At the DFT-r2SCAN level, a Ga atom (bonded to 4 O; 3.97 Å from the defect) at an O vacancy holding two H (charge +2; as one H on metal and a hydroxyl; the missing O was bonded to 2 In and 2 Zn; nearest metals In at 2.0 Å, In at 2.2 Å, Zn at 2.2 Å, Zn at 2.3 Å and Ga at 3.4 Å) in underdense amorphous InGaZnO4 of density 5.24 g/cm³ (remark: not checked against measurements; a learned potential made the glass; without the cell's charged background, about 0.2 eV higher per unit of positive charge; with the core hole its sign may differ) shows an initial-state chemical shift of the Ga 1s binding energy from its mean in the defect-free film of 0.08 eV and a Ga 1s BE shift (initial state only, same atom, defective minus pristine) of 0.02 eV.
At the DFT-r2SCAN level, a Ga atom (bonded to 4 O; 2.63 Å from the defect) at an O vacancy holding two H (charge +2; as one H on metal and a hydroxyl; the missing O was bonded to 4 Ga; nearest metals Ga at 1.8 Å, Ga at 2.1 Å, Ga at 2.2 Å, Ga at 2.4 Å and Ga at 3.3 Å) in amorphous form of Ga2O3 (remark: not checked against measurements; a learned potential made the glass; without the cell's charged background, about 0.2 eV higher per unit of positive charge; with the core hole its sign may differ) shows an initial-state chemical shift of the Ga 1s binding energy from its mean in the defect-free film of 0.78 eV and a Ga 1s BE shift (initial state only, same atom, defective minus pristine) of 0.31 eV.